* tetragonal rutile SnO2, tin-site tungsten, overall spin moment 0 μB when the defect charge is +2, 1 μB when it is +1: HISS (remark: such values missed their lab check) emission width at 0 K (hole capture at charge +1) 0.52 eV
* diamond cubic Si, tantalum at an interstitial site, overall spin moment 2 μB when the defect charge is +1, 1 μB when it is 0: DFT (r2SCAN) (remark: the spin is unsure; such values missed their lab check) emission width at 0 K (electron capture at charge +1) 0.09 eV, emission width at 0 K (hole capture at charge 0) 0.09 eV
* monoclinic InGaZnO4 (P2/m), gallium-site antimony, ordered cation arrangement, net magnetization 1 μB (q = +1), 0 μB (q = 0): DD-r2SCAN (remark: one charge is never the lowest (negative U); such values missed their lab check) emission width at 0 K (hole capture at charge 0) 0.49 eV
* w-AlN, complex formed by aluminum-site beryllium and an aluminum vacancy, overall spin moment 1 μB when the defect charge is -1, 0 μB when it is -2: HISS (remark: the spin is unsure; may be a broken-symmetry spin state; the pair isn't bound at some charges; such values missed their lab check) emission width at 0 K (electron capture at charge -1) 0.60 eV, emission width at 0 K (hole capture at charge -2) 0.56 eV
* HfSiO4 (I41/amd), vacancy of Si, net spin 1 μB at charge -3 and 0 μB at charge -4, in a metastable form at charge -4: DD-r2SCAN (remark: one charge is never the lowest (negative U); such values missed their lab check) emission width at 0 K (electron capture at charge -3) 0.59 eV, emission width at 0 K (hole capture at charge -4) 0.55 eV
* m-HfO2, boron at an interstitial site, overall spin moment 1 μB when the defect charge is 0, 0 μB when it is -1: hybrid DFT (HSE06) (remark: one charge is never the lowest (negative U); one vibration describes it poorly; the host also self-traps holes; such values missed their lab check) emission width at 0 K (hole capture at charge -1) 0.41 eV
* α-quartz SiO2 (P3221), vanadium (V, which isn't a vacancy) on Si's site, net spin 1 μB at charge 0 and 2 μB at charge -1: DD-r2SCAN (remark: such values missed their lab check) emission width at 0 K (electron capture at charge 0) 0.72 eV, emission width at 0 K (hole capture at charge -1) 0.71 eV
* wurtzite GaN, gallium-site niobium, overall spin moment 1 μB when the defect charge is +1, 2 μB when it is 0: HISS (remark: such values missed their lab check) emission width at 0 K (hole capture at charge 0) 0.49 eV
* α-Al2O3, oxygen-site selenium, overall spin moment 1 μB when the defect charge is +3, 0 μB when it is +2, metastable arrangement when it is +3: HISS (remark: one charge is never the lowest (negative U); such values missed their lab check) emission width at 0 K (electron capture at charge +3) 0.76 eV
* β-Si3N4 (P63/m), vacancy of Si, net spin 1 μB at charge -3 and 0 μB at charge -4: HISS (remark: an unsure charge correction; such values missed their lab check) emission width at 0 K (electron capture at charge -3) 0.66 eV, emission width at 0 K (hole capture at charge -4) 0.62 eV
* 4H-SiC (P63mc), interstitial N, net spin 1 μB at charge 0 and 0 μB at charge -1, in a metastable form at charge 0: DFT (r2SCAN) (remark: such values missed their lab check) emission width at 0 K (hole capture at charge -1) 0.34 eV
* beta-Ga2O3 (C2/m), vacancy of Ga, on the Ga site with 4 O neighbours at a mean 1.84 Å, net spin 1 μB at charge 0 and 2 μB at charge -1, in a metastable form at charge 0: DD-r2SCAN (remark: one charge is never the lowest (negative U); may be a broken-symmetry spin state; such values missed their lab check) emission width at 0 K (electron capture at charge 0) 0.66 eV